[r2SCAN meta-GGA] intermetallic SrMgTiPt₂ in I4̄m2: cell volume per atom = 21.1 A^3/atom
[r2SCAN meta-GGA] sodium gallium tungsten oxide NaGaW₂O₈ in P2/c: cell volume per atom = 11.6 A^3/atom
[r2SCAN meta-GGA] copper palladium scandium oxide CuPdScO₄ in Imma: cell volume per atom = 11.5 A^3/atom
[r2SCAN+rVV10] C₈H₅KO₄ in Pca2₁: cell volume per atom = 10.9 A^3/atom
[r2SCAN meta-GGA] Ru₂Sb₃As in Pm: cell volume per atom = 20.4 A^3/atom
[r2SCAN+rVV10] RbKBr2 in P4/mmm: cell volume per atom = 37.7 A^3/atom
[r2SCAN+U] radium copper oxide RaCuO₂ in Cmcm: cell volume per atom = 17.7 A^3/atom
[r2SCAN meta-GGA] calcium lanthanum silicide CaLaSi₂ in Cmcm: cell volume per atom = 24.9 A^3/atom